First-principles data

r2SCAN+U predicts that monoclinic Fe₁₀O₉F₁₁ (Pm) has an opposite-spin valence band edge below the VBM of 0.88 eV and a fully spin-polarised energy range at the bottom of the conduction band of 0.03 eV.

r2SCAN+U predicts that triclinic manganic fluoride (P-1) has an opposite-spin valence band edge below the VBM of 2.60 eV and a fully spin-polarised energy range at the bottom of the conduction band of 2.76 eV.

r2SCAN+U+rVV10 predicts that C10H26Co3N4O20P4 (P-1) has an opposite-spin valence band edge below the VBM of 0.00 eV and a fully spin-polarised energy range at the bottom of the conduction band of 0.04 eV.

r2SCAN+U predicts that rhombohedral CaMn₂HfO₆ (R3) has an opposite-spin valence band edge below the VBM of 1.87 eV and a fully spin-polarised energy range at the bottom of the conduction band of 1.64 eV.